DFT results

cadmium mercury telluride CdHgTe<sub>2</sub> [I-42d, No. 122] | HSE06 | atomic volume: 35.3 Å3/atom
CaAsP2 [P-1] | PBEsol | Hill-averaged shear modulus G<sub>H</sub>: 30.75 GPa | VRH Young's modulus: 77.71 GPa | polycrystalline Poisson's ratio ν (Hill average): 0.264 | longitudinal sound velocity v<sub>l</sub> (polycrystalline): 5.215 km s⁻¹ | transverse sound velocity v<sub>t</sub> of the polycrystalline aggregate: 2.954 km s⁻¹ | θ<sub>D</sub> from the mean sound velocity: 355.3 K
Sc<sub>8</sub>SiAs<sub>3</sub>Te<sub>4</sub> [R-3m, No. 166], neutral antisite arsenic on the scandium sublattice (AsSc) (next to 3 As and 3 Te), periodic cell with 32 atoms | v2-sregTM | electronic DOS in a window of about ±0.4 eV centered on the Fermi energy: 0.380 states/eV per atom
GaAl<sub>4</sub>P<sub>2</sub>Sb<sub>3</sub> [Cm, No. 8], (010) surface, 8.3 Å slab | HSE06 | valence band maximum below the vacuum level: 5.47 eV